First-principles data

## C11b Ti2Pd, Si substitutional on Ti, 1 in 18
hybrid DFT (HSE06) results
DOS within ~0.4 eV of EF: 0.523 states/eV per atom

## MgMoPd6 in P4/mmm, No. 123
BEEF-vdW results
DOS within ~0.4 eV of EF: 0.614 states/eV per atom

## AgAl7 in R-3m, No. 166, Ga substitutional on Al (site 1 of 4), 1 in 28
HSEsol results
DOS within ~0.4 eV of EF: 0.315 states/eV per atom

## Mn5Si3-type Y5Si3, Pb substitutional on Si, 1 in 12
r2SCAN+SOC results
DOS within ~0.4 eV of EF: 0.564 states/eV per atom